ordered Ba0.5Sr1.5AlNbO6 in I4mm | rSCAN (remark: doubtful) | mean electron effective mass 0.44 electron masses
ordered YAl1.5In1.5N4 in R-3m | DFT (PBE) | mean electron effective mass 0.44 electron masses
Sb2SSeTe in R3m, nanosheet, thickness of 2 layers | DFT (LDA) | mean electron effective mass 0.12 electron masses
CsRbTeSe4 in Cm | DFT (PBEsol) | mean electron effective mass 0.40 electron masses
ordered Hf0.5Zr0.5GeO4 in Pm | WC | mean electron effective mass 0.63 electron masses
LiSbO2 in P4mm, sheet, 1 layer | rev-vdW-DF2 | mean electron effective mass 0.35 electron masses
GeCSi2O8 in C2 | DFT (r2SCAN) | mean electron effective mass 0.59 electron masses
Sn3SSe5 in Cm, sheet, 4 layers | PBE+D3(BJ) (remark: doubtful) | mean electron effective mass 0.40 electron masses
Sr2ZrPbO6 in P4/mbm | DFT (PBEsol) | mean electron effective mass 0.32 electron masses
Ge2CO2 in I-4m2, nanosheet, thickness of 2 layers | PBE+D3(BJ) | mean electron effective mass 0.30 electron masses
KTaS3 in R3m | DFT (PBEsol) (remark: doubtful: the gap is so narrow that the bands may be inverted) | mean electron effective mass 0.37 electron masses
Cs2PbCl6 in I4/mmm | PBE+D3(BJ) | mean electron effective mass 0.47 electron masses
CdInAlO4 in Imma | DFT (PBE) | mean electron effective mass 0.21 electron masses
MgZnSnO4 in Imma | DFT (PBEsol) | mean electron effective mass 0.22 electron masses
Bi2Te3 in R-3m, nanosheet, 1L | DFT (LDA) | mean electron effective mass 0.09 electron masses
In5GaSe6 in Cm | DFT (LDA) (remark: doubtful: the gap is so narrow that the bands may be inverted) | mean electron effective mass 0.06 electron masses
AlAsO4 in I-4 | DFT (PBEsol) | mean electron effective mass 0.58 electron masses
SrPbZrTiO6 in Pmm2 | DFT (PBE) (remark: doubtful) | mean electron effective mass 0.82 electron masses
TiSn3Si4S16 in I-4m2 | DFT (LDA) | mean electron effective mass 0.68 electron masses
ScAlO3 in R3c | DFT (PBEsol) (remark: doubtful) | mean electron effective mass 6.09 electron masses
ordered InAl0.5Ga0.5S3 in R3 | SCAN | mean electron effective mass 0.12 electron masses
CaMg3Te8 in R-3 | DFT (r2SCAN) (remark: doubtful) | mean electron effective mass 0.85 electron masses
MoSeTe in P6_3mc | DFT (LDA) | mean electron effective mass 0.53 electron masses
ordered SrHf0.5Ti0.5O3 in I4/m | mBJ (remark: doubtful) | mean electron effective mass 1.12 electron masses
Lu2S3 in R-3c | DFT (r2SCAN) (remark: doubtful) | mean electron effective mass 0.91 electron masses
ordered GeS0.5Se0.5 in Pmc2_1, nanosheet, 1L | DFT (LDA) | mean electron effective mass 0.27 electron masses
ordered Ba0.25Sr0.75S in Pm-3m | rSCAN | mean electron effective mass 0.43 electron masses
TeSe11 in C2 | PBE+D3(BJ) | mean electron effective mass 0.09 electron masses
Ga3P3H2 in R3m | DFT (LDA) | mean electron effective mass 0.20 electron masses
ordered MoSe0.5Te1.5 in Pmn2_1 | vdW-DF-C09 | mean electron effective mass 0.51 electron masses
ZnIn2Te3Se in Cm | DFT (PBEsol) (remark: doubtful) | mean electron effective mass 0.08 electron masses
SnSSe in C2/m, nanosheet, 1L | r²SCAN+D3(BJ) (remark: doubtful) | mean electron effective mass 0.34 electron masses